First-principles data

cubic perovskite strontium titanium trioxide, chromium dopant on a titanium site (Cr_Ti) by DD-RSH-CAM (remark: this method missed its lab check on levels) → zero-phonon energy for electron capture at a centre of charge 0 3.27 eV, relaxation energy for electron capture in charge state 0 1.13 eV, ⟨ħω⟩ (e⁻ capture, initial q = 0) 92 meV, lower-bound estimate of the Huang–Rhys parameter S for electron trapping in charge state 0 12.2, classical energy barrier to non-radiative electron capture by the defect in charge state 0 1.02 eV, free-to-bound emission peak (radiative electron capture, initial q = 0) 2.14 eV
2H-tungsten(IV) selenide [P6_3/mmc, No. 194], tin dopant on a selenium site (Sn_Se) by HSE06 hybrid DFT → zero-phonon energy for electron capture at a centre of charge 0 0.87 eV, relaxation energy for electron capture in charge state 0 0.13 eV, ⟨ħω⟩ (e⁻ capture, initial q = 0) 18 meV, lower-bound estimate of the Huang–Rhys parameter S for electron trapping in charge state 0 7.3, classical energy barrier to non-radiative electron capture by the defect in charge state 0 1.01 eV, free-to-bound emission peak (radiative electron capture, initial q = 0) 0.73 eV
trigonal yttrium oxide fluoride, gallium dopant on an yttrium site (Ga_Y) by r2SCAN with HSE06 band edges → ZPL (h⁺ capture at q = -2) 4.76 eV, Franck-Condon shift dFC for capture of a hole by a center of charge -2 1.73 eV, mean phonon energy ħω for hole capture at q = -2 43 meV, Huang–Rhys factor S (lower bound, hole capture, q = -2) 40.1, crossing-point barrier for nonradiative multiphonon hole capture by the center in charge state -2 1.33 eV, PL band width W(300 K) for hole capture by the -2 state 0.78 eV
B1 magnesium monoxide, lead dopant on a magnesium site (Pb_Mg) by r2SCAN with HSE06 band edges → zero-phonon energy for electron capture at a centre of charge +1 3.39 eV, relaxation energy for electron capture in charge state +1 1.14 eV, ⟨ħω⟩ (e⁻ capture, initial q = +1) 85 meV, lower-bound estimate of the Huang–Rhys parameter S for electron trapping in charge state +1 13.4, classical energy barrier to non-radiative electron capture by the defect in charge state +1 1.11 eV, emission linewidth at 300 K for electron capture by the +1 charge state 0.76 eV
monoclinic hafnium(IV) oxide [P2_1/c, No. 14], palladium dopant on a hafnium site (Pd_Hf) by r2SCAN with HSE06 band edges (remark: a charge may not be stable) → zero-phonon energy for electron capture at a centre of charge -1 3.12 eV, relaxation energy for electron capture in charge state -1 1.91 eV, ⟨ħω⟩ (e⁻ capture, initial q = -1) 41 meV, classical energy barrier to non-radiative electron capture by the defect in charge state -1 0.19 eV, emission linewidth at 300 K for electron capture by the -1 charge state 0.81 eV
ordered Ga0.125Al0.875N [Cm, No. 8], molybdenum dopant on an aluminum site (Mo_Al), ordered compound, not a random alloy, Wyckoff site 4b, 4 × N at d_avg = 1.89 Å by DD-RSH-CAM → zero-phonon energy for electron capture at a centre of charge +2 4.03 eV, relaxation energy for electron capture in charge state +2 0.76 eV, ⟨ħω⟩ (e⁻ capture, initial q = +2) 97 meV, lower-bound estimate of the Huang–Rhys parameter S for electron trapping in charge state +2 7.8, classical energy barrier to non-radiative electron capture by the defect in charge state +2 3.55 eV, free-to-bound emission peak (radiative electron capture, initial q = +2) 3.28 eV
ceria (CeO2) [Fm-3m], interstitial C by HSE06 hybrid DFT (remark: a lower state may be missing; this method missed its lab check on levels) → ZPL (h⁺ capture at q = +3) 2.63 eV, Franck-Condon shift dFC for capture of a hole by a center of charge +3 0.93 eV, mean phonon energy ħω for hole capture at q = +3 74 meV, Huang–Rhys factor S (lower bound, hole capture, q = +3) 12.6, crossing-point barrier for nonradiative multiphonon hole capture by the center in charge state +3 0.78 eV, free-to-bound emission peak (radiative hole capture, initial q = +3) 1.70 eV
monoclinic zirconium(IV) oxide [P2_1/c, No. 14], chromium interstitial (Cr_i) by r2SCAN with HSE06 band edges (remark: a lower state may be missing; an unsure finite-size correction) → zero-phonon energy for electron capture at a centre of charge +3 2.83 eV, relaxation energy for electron capture in charge state +3 1.35 eV, ⟨ħω⟩ (e⁻ capture, initial q = +3) 50 meV, lower-bound estimate of the Huang–Rhys parameter S for electron trapping in charge state +3 27.3, classical energy barrier to non-radiative electron capture by the defect in charge state +3 0.40 eV, emission linewidth at 300 K for electron capture by the +3 charge state 0.71 eV
wurtzite zinc monoxide [P6_3mc, No. 186], antimony dopant on a zinc site (Sb_Zn) by HSE06 hybrid DFT (remark: a charge may not be stable) → zero-phonon energy for electron capture at a centre of charge +3 1.34 eV, relaxation energy for electron capture in charge state +3 0.65 eV, ⟨ħω⟩ (e⁻ capture, initial q = +3) 57 meV, lower-bound estimate of the Huang–Rhys parameter S for electron trapping in charge state +3 11.4, classical energy barrier to non-radiative electron capture by the defect in charge state +3 0.18 eV, free-to-bound emission peak (radiative electron capture, initial q = +3) 0.69 eV
hafnium(IV) silicate [I4_1/amd, No. 141], aluminum dopant on a hafnium site (Al_Hf) by r2SCAN with HSE06 band edges + a polaron self-interaction correction (remark: a charge may not be stable; this method missed its lab check on levels) → zero-phonon energy for electron capture at a centre of charge 0 5.92 eV, relaxation energy for electron capture in charge state 0 1.21 eV, ⟨ħω⟩ (e⁻ capture, initial q = 0) 74 meV, lower-bound estimate of the Huang–Rhys parameter S for electron trapping in charge state 0 16.5, classical energy barrier to non-radiative electron capture by the defect in charge state 0 4.56 eV, emission linewidth at 300 K for electron capture by the 0 charge state 0.75 eV
lead zirconate titanate 50/50 [R3m, No. 160], hydrogen dopant on an oxygen site (H_O), 9b site, 1 Ti and 1 Zr neighbors at an average distance of 2.05 Å by DD-RSH-CAM (remark: this method missed its lab check on levels) → ZPL (h⁺ capture at q = 0) 3.10 eV, Franck-Condon shift dFC for capture of a hole by a center of charge 0 1.20 eV, mean phonon energy ħω for hole capture at q = 0 86 meV, crossing-point barrier for nonradiative multiphonon hole capture by the center in charge state 0 0.75 eV, free-to-bound emission peak (radiative hole capture, initial q = 0) 1.90 eV, PL band width W(300 K) for hole capture by the 0 state 0.78 eV
zinc-blende GaP [F-43m], interstitial As by HSE06 hybrid DFT (remark: a lower state may be missing; this method missed its lab check on levels) → ZPL (h⁺ capture at q = -1) 1.35 eV, Franck-Condon shift dFC for capture of a hole by a center of charge -1 0.23 eV, mean phonon energy ħω for hole capture at q = -1 26 meV, Huang–Rhys factor S (lower bound, hole capture, q = -1) 8.6, crossing-point barrier for nonradiative multiphonon hole capture by the center in charge state -1 1.40 eV, free-to-bound emission peak (radiative hole capture, initial q = -1) 1.13 eV
ordered InAs0.25P0.75 [P-43m, No. 215], carbon interstitial (C_i), atomically ordered alloy by DD-RSH-CAM (remark: a lower state may be missing; this method missed its lab check on levels) → ZPL (h⁺ capture at q = 0) 0.60 eV, Franck-Condon shift dFC for capture of a hole by a center of charge 0 0.31 eV, mean phonon energy ħω for hole capture at q = 0 60 meV, crossing-point barrier for nonradiative multiphonon hole capture by the center in charge state 0 0.06 eV
3C-carborundum [F-43m, No. 216], rhodium dopant on a silicon site (Rh_Si) by DD-RSH-CAM (remark: a lower state may be missing) → ZPL (h⁺ capture at q = 0) 1.83 eV, Franck-Condon shift dFC for capture of a hole by a center of charge 0 0.29 eV, mean phonon energy ħω for hole capture at q = 0 84 meV, Huang–Rhys factor S (lower bound, hole capture, q = 0) 3.4, crossing-point barrier for nonradiative multiphonon hole capture by the center in charge state 0 2.08 eV, free-to-bound emission peak (radiative hole capture, initial q = 0) 1.55 eV
tetragonal lead(II) titanate, chromium dopant on a titanium site (Cr_Ti) by DD-RSH-CAM (remark: this method missed its lab check on levels) → zero-phonon energy for electron capture at a centre of charge 0 3.28 eV, relaxation energy for electron capture in charge state 0 1.40 eV, ⟨ħω⟩ (e⁻ capture, initial q = 0) 88 meV, classical energy barrier to non-radiative electron capture by the defect in charge state 0 0.63 eV, free-to-bound emission peak (radiative electron capture, initial q = 0) 1.88 eV, emission linewidth at 300 K for electron capture by the 0 charge state 0.85 eV
wurtzite CdS [P63mc], Cu on Cd's site by HSE06 hybrid DFT (remark: a charge may not be stable; a lower state may be missing; this method missed its lab check on levels) → zero-phonon energy for electron capture at a centre of charge 0 1.20 eV, relaxation energy for electron capture in charge state 0 0.27 eV, ⟨ħω⟩ (e⁻ capture, initial q = 0) 28 meV, lower-bound estimate of the Huang–Rhys parameter S for electron trapping in charge state 0 9.5, classical energy barrier to non-radiative electron capture by the defect in charge state 0 0.81 eV, free-to-bound emission peak (radiative electron capture, initial q = 0) 0.93 eV